DFT results

Q: What does HSE06 give for an Au interstitial defect in β-silicon nitride (P6_3/m) (charge 0, spin 1/2, about C3h symmetry, nucleus: N with 3 Si at 1.74 to 1.75 Å, 2.88 Å from the atom with the most spin, mean of 6 alike)?
A: The site-projected net spin of p character (PAW sphere) is 0.016 electrons.